Simulation summary

formula; space group; theory; remark; energy of mixing from NaH and RbH in the P63/mmc structure [meV/atom]
RbNaH2; Amm2; LDA; doubtful: the cell and its end members may not have kept one structure; 47.9